compound & system & functional & remark & result \\
\hline
gaseous GeCl2(OH)2 & name: dichlorodihydroxygermane & binary-encounter-Bethe (BEB) theory on G0W0 levels//ωB97X-D3(BJ) & not checked against measurements & total cross section for ionization by electron impact at 15 eV 1.16 Å²; total cross section for ionization by electron impact at 20 eV 4.00 Å²; total cross section for ionization by electron impact at 30 eV 8.24 Å²; total cross section for ionization by electron impact at 50 eV 12.0 Å²; total cross section for ionization by electron impact at 70 eV 12.9 Å²; total cross section for ionization by electron impact at 100 eV 12.7 Å² \\
α-quartz SiO$_2$ & complex of phosphorus at the silicon position and a silicon vacancy defect, net magnetization 1 μB (q = 0), 0 μB (q = -1), metastable geometry for q = -1 & DD-r2SCAN & such values missed their lab check & vertical photoluminescence energy for electron capture at charge 0 1.95 eV; vertical optical transition energy for electron ionization at q = -1 6.54 eV; vertical photoluminescence energy for hole capture at charge -1 4.04 eV; Franck-Condon photoionization energy for hole release from charge 0 8.63 eV \\